Simulation summary

crystal  symmetry  case  theory  remark  result
isolated Sn adatom on a 1T-HfS2 monolayer  -  -  HSE06//r2SCAN+rVV10  the same calculation in r2SCAN+rVV10 missed its lab check on barriers; the program warned about an electronic state; may depend on the cell and k-mesh  hopping diffusion barrier in the easiest direction 0.388 eV
Ru-site Pt in amorphous Ru70Ta30  -  mean over sites  RPBE on r2SCAN geometries  not checked against measurements; a learned potential made the glass; sites were chosen for an easy hop of the host's atom  binding energy to a neighbouring Ru vacancy (positive if they attract) 0.16 eV; barrier to hop into a neighbouring Ru vacancy 0.25 eV
IrSi  Pnma, no. 62  Zn replacing Si (ZnSi)  r2SCAN  not checked against measurements  solution energy (against bulk Zn and bulk Si) 1.64 eV
beta-N4Si3  -  Cd replacing Si (CdSi), charge 0, spin 1, about Cs symmetry, nucleus: Si with 4 N at 1.71 to 1.73 Å, 1.73 Å from the atom with the most spin, mean of 3 alike  DD-PBE0 on HSE06 geometries  -  net spin on the atom (in its Voronoi cell) 0.001 electrons
W self-diffusion along the Σ9 (221)[1-10] symmetric tilt grain boundary in bcc W  -  -  r2SCAN  this method missed its lab check; may depend on the cell's width  migration barrier of the W self-interstitial (along [1-10]) 2.55 eV; migration barrier of the W self-interstitial (along [11-4]) 2.55 eV
gaseous PCl2(hmds)  -  name: (bis(trimethylsilyl)amino)dichlorophosphine  G0W0@ωB97X-D3(BJ)//ωB97X-D3(BJ)  -  binding energy of occupied level 1 (counted from the highest, with levels of like energy grouped) 9.3 eV; binding energy of occupied level 2 (counted from the highest, with levels of like energy grouped) 9.8 eV; binding energy of occupied level 3 (counted from the highest, with levels of like energy grouped) 11.0 eV; binding energy of occupied level 4 (counted from the highest, with levels of like energy grouped) 11.1 eV; binding energy of occupied level 5 (counted from the highest, with levels of like energy grouped) 11.2 eV; binding energy of occupied level 6 (counted from the highest, with levels of like energy grouped) 11.6 eV
amorphous InGaZnO4 with 6.9 OH/nm²  -  band of the O-H stretch of OH bonded to Ga (the higher in wavenumber of 2 such; one mode per cell) at the reacting site after the step O-GaMe2* + H2O → O-GaMe(OH)* + CH4 (earlier: GaMe3 binds at O-H and loses Me as CH4), 1.2 nm² cell  PBEsol  not checked against measurements; one small patch, and a learned potential made the glass; the product may have lower forms  infrared intensity (per cell, field normal to the surface) 0.9 km/mol
gaseous AsMe(NiPr2)  -  name: (diisopropylamido)(methyl)arsenic  ωB97M-V//ωB97X-D3(BJ)  not checked against measurements  adiabatic ionization energy 6.08 eV
amorphous phase of LaAlO3  -  reaction Al-O + HCl → Al-Cl + H-O of one molecule with one Al-O bond, at one 1.74 Å bond picked for a low transition state, with the attacked Al bonded to 4 O, and the leaving O to 2 Al and 1 La at angles of 114° and 139° to the bond  r2SCAN+rVV10  this method missed its lab check on reaction energies; a learned potential made the glass; other bonds change too; the search is unsure in glasses with a metal; the molecule falls apart with no barrier; the attacked bond doesn't fully break  free energy of reaction (each gas at 1 bar, 25 °C) -0.20 eV; free energy of reaction (each gas at 1 bar, 400 °C) 0.39 eV; free energy of reaction (each gas at 1 bar, 900 °C) 1.16 eV
the gas-phase reaction Hf(CH3O)3Cp + SiH(OSiH3)3 → Hf(Si(OSiH3)3)(CH3O)3 + CpH  -  second reactant: a molecular model of a hydride; surface modeled: silica  transition-state theory with Eckart tunneling on PW6B95-D3(BJ)//ωB97X-D3(BJ)  not checked against measurements; another of the model's groups binds in the highest saddle, which may lie too low  log10 of the rate constant in cm³ molecule⁻¹ s⁻¹ (100 °C, high-pressure limit) -49.2; log10 of the rate constant in cm³ molecule⁻¹ s⁻¹ (200 °C, high-pressure limit) -42.4; log10 of the rate constant in cm³ molecule⁻¹ s⁻¹ (300 °C, high-pressure limit) -37.8; log10 of the rate constant in cm³ molecule⁻¹ s⁻¹ (400 °C, high-pressure limit) -34.6
amorphous In-Zn oxide (In:Zn = 5:1)  -  O atom (bonded to 3 In; 3.09 Å from the defect) at interstitial H (charge -1; as a hydroxyl; nearest metals Zn at 2.2 Å, In at 2.3 Å, In at 2.6 Å, In at 2.8 Å and In at 3.4 Å)  r2SCAN  not checked against measurements; a learned potential made the glass; it may ionize in a larger cell; metals trap two of the electrons, and in HSE06 such forms are almost never as stable as charge +1; without the cell's charged background, about 0.2 eV higher per unit of positive charge; with the core hole its sign may differ  initial-state O 1s binding-energy shift (relative to its element's mean in the defect-free film) 0.02 eV; initial-state O 1s binding-energy shift (relative to the same atom without the defect) -0.10 eV
amorphous multicomponent oxide with In, Ga and Zn cations in a mole ratio of 1:3:6  -  Ga atom (bonded to 4 O; 3.98 Å from the defect) at an O vacancy (charge +2; the missing O was bonded to 2 Ga and 2 Zn; nearest metals Zn at 2.1 Å, Ga at 2.5 Å, Zn at 2.5 Å, Ga at 3.3 Å and Ga at 3.3 Å)  LAK on r2SCAN geometries  such values missed their lab check; a learned potential made the glass; includes a lasting rearrangement of the glass  quadrupole coupling C_Q of ⁷¹Ga 16.7 MHz
(101) surface of α-cristobalite SiO2 with 4.9 Q³ silanols/nm²  -  band of the Si-O stretch of OH bonded to Si (mixed with the bend of OH bonded to Si; motion of the slab's own bonds; 6 modes per cell) at the reacting site after the step O-SiMe3* + [AlMe2(OiPr)]2 → O-Al2Me3(OiPr)2* + SiMe4 (earlier: SiMe3(NMe2) binds at O-H and loses NMe2 as HNMe2), 1.6 nm² cell  r2SCAN+rVV10  such values missed their lab check in r2SCAN+rVV10; the product may have lower forms  harmonic wavenumber (intensity-weighted mean) 920 cm-1; harmonic wavenumber with D in place of H 844 cm-1
zinc-blende Si0.5Ge0.5  -  Co replacing Si (CoSi), an ordered alloy, charge 0, spin 1/2, about C3v symmetry, nucleus: Si with 4 Ge at 2.39 to 2.41 Å, 3.97 Å from the atom with the most spin, mean of 3 alike  r2SCAN on HSE06 geometries  may be spin-contaminated  net spin on the atom (in its Voronoi cell) 0.017 electrons
Hf0.5Zr0.5O2/SiO2 on Si(001)  -  O atom (bonded to 2 Si at 1.62 to 1.69 Å with an angle of 140°; 3.4 Å from the defect's centre; 1.0 Å into the amorphous SiO2 from the Si/SiO2 interface at the channel's upper face) at a Si dangling bond (backed by three Si) (charge -1; 0.2 Å into the Si from the Si/SiO2 interface at the channel's upper face) in a stack  PBEsol ΔSCF on HSE06 geometries  atoms' shifts narrowly missed their lab check; one small model of the interface  core-level O 1s binding-energy shift (relative to the same atom without the defect) -0.44 eV; initial-state part of the O 1s shift (relative to the same atom without the defect) -0.45 eV; final-state (screening) part of the O 1s shift (relative to the same atom without the defect) 0.01 eV
acetylacetone (enol) adsorbed on bare α-Al2O3(1-102)  -  coverage 0.82 per nm², reacted: split into C5H7O2 (on Al) and H (on O), 1 O-H bond opened  RPBE-D3//r2SCAN+rVV10  other products may be lower  reactive adsorption energy from the gas (negative if exothermic) -2.54 eV